formula  space group  system  method  result
Mg2Sc6O  Fm-3m  (111) surface, 5.2 Å film  HSE  electronic DOS in a window of about ±0.2 eV centered on the Fermi energy 1.266 states/eV per atom
VMo3Ga2C2  P3m1  neutral C vacancy (next to 6 Mo), 32-atom cell  r²SCAN  mean outward relaxation of the nearest neighbours around the defect -0.125 Å; maximum host-atom displacement 0.128 Å